Simulation summary

rev-vdW-DF2//r2SCAN+rVV10 gives the etch step (*Si)2(*SiCl)Si• + HCl(g) → (*Si)2(*SiCl)SiCl + H(g) (the dangling bond taking Cl from HCl) on chlorine-passivated Si(100)-2×1 surface with one chlorine atom on each dimer atom (lateral cell size: 1.18 nm²) (remark: not checked against measurements) a net energy change from isolated reactants to isolated products of 0.47 eV.

r2SCAN-D4//ωB97X-D3(BJ) predicts that the gas-phase electron-impact dissociative ionization e + RuH(PF3)4 → Ru(PF3)4⁺ + H + 2e (remark: not checked against measurements) has a thermodynamic threshold (T = 0 K) of 10.28 eV.

HSE06 on r2SCAN geometries predicts that an O atom (bonded to 3 In and 1 Ga; 2.81 Å from the defect) at an O vacancy holding one H (charge -1; as H on metal; the missing O was bonded to 3 In and 1 Ga; nearest metals In at 2.0 Å, Ga at 2.1 Å, In at 2.5 Å, In at 3.3 Å and In at 3.6 Å) in amorphous In-Ga-O with In:Ga = 3:1 (remark: such values missed their lab check; a learned potential made the glass; it may ionize in a larger cell; metals trap two of the electrons, and in HSE06 such forms are almost never as stable as charge +1; includes a lasting rearrangement of the glass) has a ¹⁷O NMR quadrupolar coupling parameter C_Q of 2.74 MHz.

harmonic transition-state theory on optB88-vdW//rev-vdW-DF2 predicts that the reaction SiCl2OH* → SiClOH* + Cl* on Si-terminated tetragonal MoSi2(112) (remark: the same calculation in rev-vdW-DF2 missed its lab check on barriers; the saddle has no imaginary mode on a rigid slab) has a log10(kf/s⁻¹) at 200 °C of 11.1, a log10(kf/s⁻¹) at 300 °C of 11.5, a log10(kf/s⁻¹) at 400 °C of 11.7 and a log10 of the reverse reaction rate per site in s⁻¹ at unit coverages and 300 °C of 8.4.

HSE06 predicts that As(Si)–O(i) in alpha-quartz SiO2 (charge 0, spin 1/2, about C1 symmetry, nucleus: O with 1 As at 1.72 Å, part of the defect and with the most spin) has a p contribution to the site's PAW-sphere spin magnetisation of 0.688 electrons.

r2SCAN+rVV10 gives Ti-doped polar orthorhombic Hf0.5Zr0.5O2 (Pca2₁) with Ti on 6.25% of cation sites (cell and ions relaxed to zero stress, single Hf15Zr15Ti2O64 SQS cell) an average dynamical charge of Ti, Born (transverse) of 5.23 e, an average dynamical charge of Hf, Born (transverse) of 5.27 e, an average dynamical charge of Zr, Born (transverse) of 5.35 e and an average dynamical charge of O, Born (transverse) of -2.65 e.

HSE06 ΔSCF on r2SCAN geometries predicts that an O atom (neighbours Zn at 1.95 Å (which has 4 O), Zn at 2.04 Å (4 O), In at 2.21 Å (5 O), In at 2.23 Å (6 O)) in amorphous In-Zn-O with In:Zn = 1:1 (no defects, quench #3) (remark: not checked against measurements; a learned potential made the glass) has a ΔBE(O 1s) relative to the O mean in the defect-free film of -0.17 eV.

PBE0-D3(BJ)//ωB97X-D3(BJ) gives the gas-phase dissociative electron attachment e⁻ + HfCl3(NH2) → HfCl2(NH2)⁻ + Cl (remark: not checked against measurements) a thermodynamic threshold (T = 0 K) of 4.39 eV.

HSE06-D3(BJ)//r2SCAN+rVV10 gives the etch step (*Ge)(*GeH)(*Si)Si(OH) + H2O(g) + H2O(g) → (*Ge)(*Si)Si(OH)2 + *GeH2 + H2O(g) (H2O breaking the Si-Ge dimer bond, with a second H2O as the proton's relay) on (100) surface of Si0.5Ge0.5 whose dimers each carry OH on silicon and H on germanium, on alternate sides of the row (reacting Si initially bonded to O (1.66 Å), Si (2.36 Å), Ge (2.40 Å) and Ge (2.46 Å), breaking the 2.46 Å bond, cell area 1.22 nm²) (remark: its k-points omit Γ, so the gap may be too wide; one random arrangement of the alloy) a bottom of the slab's unoccupied states relative to vacuum at the end of the step, with any evolved gas removed of -3.09 eV.

CCSD(T)//ωB97X-D3(BJ) predicts that the gas-phase dissociation ZnCp → Zn + Cp (remark: not checked against measurements) has a 0 K bond dissociation energy of 0.94 eV.

r²SCAN gives the antiphase boundary on (3 1 0) with displacement vector 1/2[1 -1 1] in CsCl-type RuAl a distance from the center of the largest interstitial hole to the nearest nucleus of 1.77 Å.

LC-ωPBE-D3(BJ)/SMD//B3LYP-D4 gives the oxidation of the Ge–Si bond in the SiGe cluster model GeF3-SiH3 by H2O2 in aqueous solution (3 additional explicit water molecules, 1 M etchant, stepwise oxidation) (remark: this method missed its lab check) a Gibbs free energy of the reactant complex relative to the separated reactants at 25 °C of 28.5 kJ mol⁻¹, a ΔG of INT relative to isolated reactants at 25 °C (bond broken, vacated site empty) of -23.2 kJ mol⁻¹, a Gibbs energy of the second transition state relative to the separated reactants (Ge-O forms, O-O breaks and H transfer, 25 °C) of 53.2 kJ/mol and a G_rel of the product complex (25 °C, reference: infinitely separated reactants) of -439.6 kJ mol⁻¹.

PBEsol gives wz-AlN:Ca,Ti with 8.33% Ca and 8.33% Ti as percentages of all cation sites ((0001) layer biaxially strained by -3%, one Al40Ca4Ti4N48 quasirandom cell, no configurational averaging) (remark: the same calculation in r2SCAN+rVV10 missed its lab check) a thickness coupling coefficient kt² of 3.4 %.

ωB97M-V//PBE0-D3(BJ) predicts that the gas-phase reaction SiH3(NSi2H6) → SiH(NSi2H6) + H2 (NSi2H6: disilylamido) (remark: this method missed its lab check) has a ΔH‡_298K for a single step of 255.2 kJ mol⁻¹, a Gibbs activation energy of the one-step reaction at 298 K and 1 bar of 252 kJ mol⁻¹, a Gibbs activation energy of the one-step reaction at 500 K and 1 bar of 249 kJ mol⁻¹ and a Gibbs activation energy of the one-step reaction at 700 K and 1 bar of 247 kJ mol⁻¹.

one-shot HSE06 on r2SCAN+rVV10 orbitals and geometries gives a free-standing (011) slab of polar orthorhombic (Pca21) Hf0.5Zr0.5O2 with 8 cation layers (P ∥ c, alternating Hf/Zr planes, 1 H2O(ads) per face and 1 H⁺ moved (P+ face → P− face) per 37 Å²) (remark: not checked against measurements; sensitive to the arrangement of H; the k-mesh can miss a band edge) a surface ionization energy at the positive end of the polarization of 7.78 eV, an E_vac − E_VBM at the negative polar surface of 7.52 eV, a P+ surface electron affinity of 2.34 eV, an electron affinity (negative polarization face) of 2.08 eV and a calculated E_gap (counting any surface states) of 5.44 eV.

r2SCAN+rVV10 gives vacancy-compensated Hf-doped Al0.75Sc0.25N in the layered hexagonal phase, kept flat, with 6.25% Hf and 2.08% vacancies per cation site (cell and ions relaxed to zero stress, single Al32Sc12Hf3N48 SQS cell) (remark: not checked against measurements) a total energy relative to the wurtzite structure of 81.1 meV per formula unit.

scalar-relativistic Hartree-Fock predicts that a pair of neutral Na and Rb atoms in vacuum (lowest-energy state found, zero impact parameter, as a function of c.m. collision energy) (remark: not checked against measurements) has an apsis of the collision at 1000 eV of 0.4736 Å and an apsis of the collision at 3000 eV of 0.309 Å.

r2SCAN+rVV10//rev-vdW-DF2 predicts that Al(N(CH3)2)2Cp adsorbed on Al/Rh-terminated RhAl(110) (remark: the same calculation in rev-vdW-DF2 missed its lab check on binding energies; some starts fell apart, so it may be short-lived) has a free energy of adsorption with harmonic vibrational contributions at 200 °C and 10 Pa of -1.59 eV, a free energy of adsorption with harmonic vibrational contributions at 300 °C and 10 Pa of -1.22 eV and a free energy of adsorption with harmonic vibrational contributions at 400 °C and 10 Pa of -0.86 eV.

r2SCAN+rVV10 predicts that a top Hf atom (originally bonded to 6 F) carrying 2 hfac (the surface has 2 F fewer) on (100) HfF4 (in-plane supercell area: 1.52 nm2) (remark: a state may be metastable; crowded by its periodic images) has a Bader charge on Hf of 2.93 e, a Q_Bader(ligands, total) of -1.33 e, a Hf atom outward displacement of 0.14 Å, a minimum bond length of the Hf atom to the surface of 2.07 Å and a Nb(Hf–surface), remaining of 5.

r2SCAN + a Boltzmann size-effect model predicts that Li2RhGa (F-43m, No. 216) (J ⟂ [1-10] within the (110) surface plane, single crystal, Fuchs-Sondheimer-type diffuse surfaces with p = 0) (remark: not checked against measurements; its bulk resistivity comes from a calculation that missed its lab check) has a thin-film resistivity at 295 K and 5 nm thickness of 17.3 μΩ-cm, a thin-film resistivity at 295 K and 10 nm thickness of 13.1 μΩ-cm and a thin-film resistivity at 295 K and 20 nm thickness of 10.6 μΩ-cm.

r2SCAN+rVV10 gives tetragonal (P42/nmc) ZrO2 with Al on 6.25% of the cation sites and compensating vacancies on 1.56% of the O sites (clamped to the polar phase's (111) plane at +2% biaxial strain, in its own lowest orientation, one quasi-random Zr30Al2O63 cell) (remark: the tetragonal cell is distorted, and is tetragonal only on average) a mass per unit volume of 5.808 g/cm^3 and an effective polar phonon frequency of 224 cm^-1.

optB88-vdW//rev-vdW-DF2 gives dissociation of adsorbed CoO(acac) into adsorbed CoO and adsorbed acetylacetonate on the (0001) surface of Co (acac: acetylacetonate) (remark: this method puts whole depositions too far uphill) a ΔE_rxn (species adsorbed separately) of 0.54 eV.

r2SCAN+rVV10 predicts that Ir(111) slab, initially bare, with F surface coverage of 11.8 atoms per square nanometre (in-plane supercell area: 0.76 nm2) has a back bonds broken per computational cell of 0.0.

scalar-relativistic CCSD(T) gives a pair of neutral H and Mo atoms in vacuum (lowest-energy state found, zero impact parameter, as a function of c.m. collision energy) (remark: not checked against measurements) an apsis of the collision at 1000 eV of 0.1849 Å and an apsis of the collision at 3000 eV of 0.0986 Å.

PBEsol predicts that Al-doped rutile TiO2 with 2 Al replacing Ti and 1 O vacancy per 16 formula units (lowest arrangement found, (101) film strained 50% of the way to the lattice of SnO2, space group P1, the ideal rutile cell's axes, single domain at 0 K and fixed strain) (remark: the same calculation in r2SCAN+rVV10 missed its lab check; the rutile cell can't hold a distortion that may lower it; for one orientation of the dopants; seems to include a switch that may be irreversible; the cell is polar, so this may be a frozen ferroelectric's response; undoped rutile TiO2 comes out much too soft) has a large-signal εr (E ⊥ film plane, ±1 MV/cm) of 238, an induced polarization along the film normal at E = 1 MV/cm (stiffer bias polarity) of 8.83 μC/cm2 and an out-of-plane energy storage density at 1 MV/cm (stiffer polarity) of 4.13 J/cm³.

r²SCAN predicts that F on O's site in amorphous Ga-Zn oxide (Ga:Zn = 1:2) (at an O site originally bonded to Ga at 1.83 Å, Ga at 1.85 Å, Zn at 1.99 Å) (remark: a learned potential made the glass; not checked against measurements; one site in one model) has an E_CBM - E(+1/−1) of -0.67 eV.

CCSD(T)//ωB97X-D3(BJ) gives dissociative ionization of gaseous TaO(OH) by electron impact to give TaO + OH⁺ + 2 e⁻ (remark: not checked against measurements) a thermodynamic threshold (T = 0 K) of 17.90 eV.

r²SCAN predicts that an O atom (bonded to 1 In, 1 Ga and 2 Zn at 1.83 to 2.27 Å) in a-In–Ga–Zn–O with cation ratio In:Ga:Zn = 3:1:2 (no defects, quench #7) (remark: such values missed their lab check; a learned potential made the glass) has a ¹⁷O NMR quadrupolar coupling parameter C_Q of -2.63 MHz and a quadrupole asymmetry parameter η of 0.53.

HISS gives interstitial H near the interface of SiO2 on the polar faces of 4H-SiC (1.5 Å into the amorphous SiO2 from interface 2, the C face, (000-1), of 4H-SiC against SiO2, bonded to 2 O at charge +1, bonded to 1 O at charge -1, Fermi level at the VBM of 4H-SiC, against H2 molecules) (remark: one site in one model; the H stays a proton, with its electrons on the stack's own atoms; not checked against measurements) a ΔHf (q = 0) of 1.04 eV.

DD-PBE0 on HSE06 geometries gives Au on Ga's site in InGaZnO4 (P2/m) (Ga and Zn ordered in rows, charge +1, spin 1/2, about Cs symmetry, nucleus: Zn with 4 O at 1.95 to 2.00 Å, 2.0 Å from the atom with the most spin, mean of 2 alike) a site spin magnetisation (Voronoi-cell integration) of 0.010 electrons.

optB88-vdW//rev-vdW-DF2 gives decomposition of adsorbed Al(CH3)3 to adsorbed Al(CH3)2 and adsorbed CH3 on Al/Ir-terminated IrAl(110) (remark: the same calculation in rev-vdW-DF2 missed its lab check; a bond is so stretched that an adsorbate may be little more than its pieces; the path may not begin at the reactant's pose; no saddle was found on the path) an E_max(proposed path) − E(adsorbed reactant) of 0.00 eV.

harmonic transition-state theory on optB88-vdW//rev-vdW-DF2 predicts that the reaction Cu(dmap)* + H* → Cu* + Hdmap* on Al-terminated θ-CuAl2(001) (Hdmap: 1-dimethylamino-2-propanol, dmap: 1-dimethylamino-2-propoxide) (remark: the same calculation in rev-vdW-DF2 missed its lab check on barriers; the saddle is only one stage's, and another may be higher; DFT didn't follow the whole path) has a log10 of the site-normalized forward rate constant in s⁻¹ at unit coverages, 200 °C of -5.9, a log10 of the site-normalized forward rate constant in s⁻¹ at unit coverages, 300 °C of -2.5 and a log10 of the site-normalized forward rate constant in s⁻¹ at unit coverages, 400 °C of -0.1.